Simulation summary

[r2SCAN meta-GGA] HgZn₄S₃Se₂ [Imm2], +1.2% isotropic strain within the (100) plane: energy relative to the unstrained cell = 2.342 meV/atom, mean in-plane stress, positive in tension = 1.491 GPa
[HSE06 hybrid DFT] Ti₆Nb₃FeRu₂ [Cmmm], [100] axis strained uniaxially by -3%: volume = 16 Å³/atom
[HSE06 hybrid DFT] Na₃TaSe₄ [I4̄2m]: calculated smallest direct gap = 3.422 eV
[HSE06 hybrid DFT] Cs₂RbTl₃I₆ [C2/m]: volume = 51 Å³/atom
[DFT (PBEsol)] BeCo₂Si [P4/mmm]: elastic constant C13 = 157.4 GPa, elastic constant C33 = 398.3 GPa, elastic constant C44 = 156.3 GPa, Poisson's ratio (Hill average) = 0.269, longitudinal speed of sound in a polycrystal = 7.704 km/s, transverse speed of sound in a polycrystal = 4.333 km/s
[TM] Hf8Ni4As3P [Cm] (remark: doubtful: it includes the strain energy of another functional's geometry): energy of formation = -0.9 eV/atom
[HSE06+D3(BJ)] ZrSn₃S₅Te₃ [P3m1], at 1 GPa: density of states within about 0.4 eV of the Fermi level = 0.151 states/eV per atom
[r²SCAN+SOC] BaCu₂SnGe [I4mm], +2.4% isotropic strain within the (001) plane: calculated band gap = 0.0 eV
[SevenNet-0 (machine-learned potential)] MgPd₂Zn [P4/mmm], ordering with P4/mmm symmetry, 67% of pairs unlike: volume = 15 Å³/atom
[r2SCAN meta-GGA] HfZrO4 [Cmmm]: elastic Debye temperature = 541.7 K
[MS2] In₂PbMnCl₆ [R3̄]: largest spin moment on one atom = 4.379 μB
[DFT (PBEsol)] CuAl2-type dichromium boride: reflectance at 589 nm = 60.27 %, refractive index at 589 nm = 3.700, refractive index at 193 nm = 1.274, extinction coefficient at 193 nm = 2.388
[MACE-MPA-0 (machine-learned potential)] CuInSn₂O₆ [R3]: elastic constant C44 = 34.37 GPa, Poisson's ratio (Hill average) = 0.321, longitudinal speed of sound in a polycrystal = 5.119 km/s, transverse speed of sound in a polycrystal = 2.627 km/s, elastic Debye temperature = 374.6 K
[r2SCAN meta-GGA] Zn₂Ge₂PAs₃ [P1], [100] axis strained uniaxially by +2%: energy relative to the unstrained cell = 3.033 meV/atom, uniaxial stress, positive in tension = 2.239 GPa
[HSE06 hybrid DFT] Ba₂RuFeO₆ [P4/mmm], ordering with P4/mmm symmetry, 33% of pairs unlike: calculated band gap = 0.0 eV
[CHGNet 0.3.0 (machine-learned potential)] NiGaPb2O6 [R3]: lowest optical phonon at the zone centre (negative if imaginary) = 72.03 cm⁻¹
[rev-vdW-DF2] TlInBiH [P3m1]: volume = 27 Å³/atom
[HSE06 hybrid DFT] K₅AgO₂Se [P4/mmm]: calculated band gap = 2.8 eV
[r2SCAN meta-GGA] MnFePt₂Ni₄ [Pmm2]: net moment = 1.3 μB/atom
[CHGNet 0.3.0 (machine-learned potential)] W₃MoSi₂ [Fmm2], [100] axis strained uniaxially by +1%: energy relative to the unstrained cell = 0.507 meV/atom, uniaxial stress, positive in tension = 1.128 GPa
[DFT-LDA] CuS₂C₂O₆F₆ [P1̄] (remark: doubtful): energy of formation = -1.5 eV/atom
[RPA@r²SCAN] YZnGa [P63/mmc] (remark: doubtful: it includes the strain energy of another functional's geometry): energy of formation = -0.6 eV/atom
[r²SCAN+D3(BJ)] α-tetrathiafulvalene (C6H4S4) [P21/c], +1.5% biaxial strain in the (001) plane, other dimensions held (remark: doubtful): mean electron mass = 1.41 m_e
[PBEsol+DMFT] Ni₃IrPt₄ [I4/mmm]: largest lasting moment of a d shell in the paramagnet = 0.497 μB, largest instantaneous moment of a d shell = 1.061 μB, mass enhancement of the quasiparticles = 1.669